r²SCAN predicts that an O atom (bonded to 2 In and 2 Zn at 1.91 to 2.25 Å) in low-density non-crystalline InGaZnO4 (mass density 5.53 g/cm³) (quenched sample no. 1, free of defects) (remark: such values missed their lab check; a learned potential made the glass; the sign means little, as η is near 1) has a ¹⁷O quadrupolar coupling constant C_Q of -1.87 MHz and a quadrupolar asymmetry parameter ηQ of 0.96.